Eu4NiPtCu2Al8 in Cm by DFT-HSE06 (remark: doubtful: it includes the strain energy of another functional's geometry) => excess enthalpy over a mechanical mixture of Amm2 Eu2PtCuAl4 and Amm2 Eu2NiCuAl4 1.537 meV/atom